YGaAl$_{2}$N$_{4}$ (P-42m, #111) by DFT (PBE) => effective mass of electrons 0.24 m0
3C-SiC (F-43m, #216), +2.4% uniaxial strain along [001] by GFN1-xTB (tight binding) => effective mass of electrons 0.44 m0; vs observed: unstrained SiC (zincblende, F-43m): electron mass = 0.31 m_e
Ge$_{3}$Si$_{5}$ (Pm, #6), -0.8% uniaxial strain along [100] by PET-OMat-S (machine-learned potential) => atomic volume 21.4 Å^3/atom
HfZr3N4 (P4/mmm), -1.2% biaxial strain in the (001) plane by RPBE (remark: doubtful: it includes the strain energy of another functional's geometry) => E$_{strained}$ − E$_{unstrained}$ 13.56 meV atom⁻¹
Ti4C3 (R-3m), +3% biaxial strain in the (10-10) plane by PET-OMAD-S (machine-learned potential) => E$_{strained}$ − E$_{unstrained}$ 11.71 meV atom⁻¹, avg. in-plane stress (+ = tension) 4.719 GPa
MgHfO$_{3}$ (R3m, #160) by r2SCAN meta-GGA => elastic tensor component C$_{33}$ 201.3 GPa, elastic tensor component C$_{44}$ 5.17 GPa, Poisson's ratio from the Hill-averaged bulk and shear moduli 0.415
LiMnSb$_{2}$ (P4/nmm, #129) by PET-OMat-S (machine-learned potential) => frequency of the lowest Γ-point optical mode (negative values denote imaginary frequencies) -67.01 1/cm
TlI, isolated sheet, +4.5% biaxial strain in its plane by DFT (PBE) => valence band maximum below the vacuum level 5.63 eV